Computed values

Within HSE06, the Sc_Hf-Mg_Hf complex in o-hafnium(IV) oxide (Pca21) (charge 0, spin 1/2, about C1 symmetry, nucleus: Hf with 7 O at 2.05 to 2.21 Å, 2.16 Å from the atom with the most spin) (remark: a lower, rearranged state exists; the electron may be partly the host's own; the isotropic part lacks core polarization) is found to have an isotropic ¹⁷⁷Hf hyperfine coupling a of -18.7 MHz and an axial ¹⁷⁷Hf hyperfine coupling b (A∥ = a + 2b) of 0.56 MHz.